First-principles data

Task: estimate the GGA-PBE result for Na2MoO4 [Cmcm] (lattice fixed to that of Na2CrO4).
Answer: me* 4.02 m0

Q: What does GGA-PBEsol give for PbSc2ZrO6 [R32] (at 8 GPa)?
A: The me* is 0.70 m0.

Task: estimate the revPBE result for AlGaO3 [R32].
Answer: me* 0.29 m0

Q: What does r²SCAN give for AgAuRe2O8 [I-4]?
A: The me* is 0.91 m0.